{"compound": "α-Sn", "space_group": "Fd-3m", "method": "DFT (PBE)", "energy relative to the β-tin structure [meV/atom]": -38.22}